First-principles data

With r²SCAN with HSE06 band edges, we obtain for O on N's site in Hf3O3N2 (Cm) (site 2a at 0.16 0 0.51, in the growth that favours it most) (remark: further charges may be stable) a defect formation energy at mid-gap of -0.35 eV.

With r²SCAN+rVV10, we obtain for ordered LaBiTe0.5Se0.5 (P4mm, #99) a Se-site Vzz of -5.40 ×10²¹ V/m² and an EFG asymmetry parameter η at the Se site of 0.00.

Calculations on Ir-193 Mossbauer data on IrAu3Zn6 (P2_1/m, #11) with r2SCAN yield an Ir quadrupole splitting of -0.98 mm/s, an Ir-site Vzz of -5.73 ×10²¹ V/m² and an EFG asymmetry parameter η at the Ir site of 0.83.

With r²SCAN+rVV10 with HSE06 band edges, we obtain for orthorhombic Sc2Se3(001) deposited on cubic Bi2Sn2O7(110) an electron barrier from Bi2Sn2O7 into Sc2Se3 of 0.22 eV.

With r²SCAN+rVV10 with HSE06 band edges, we obtain for a PbI2/TiNBr heterobilayer an electron barrier from TiNBr into PbI2 of 1.035 eV.

With r²SCAN+rVV10 with HSE06 band edges, we obtain for a Nb substitutional on Ti in Ba4TiSb4 (P4_2/nmc, #137) (in the growth environment that most promotes this defect) (remark: further charges may be stable) an E_f(q = -1, EF = E_VBM) of 2.37 eV.

Calculations on MnFe2Pt5 (Cmmm) with r²SCAN+SOC yield a magnetic anisotropy constant K of 4.56 MJ/m³ and an E_MAE of 1.1 meV per magnetic atom.

Calculations on p-type transport in dmitryivanovite (CaAl2O4) with HSE06+SOC (remark: The holes are so heavy that they may hop rather than move in bands, which the calculation assumes) yield a maximum power factor divided by relaxation time at 600 K of 2.9 ×10¹⁰ W/(m K² s) and a maximum power factor divided by relaxation time at 900 K of 3.8 ×10¹⁰ W/(m K² s).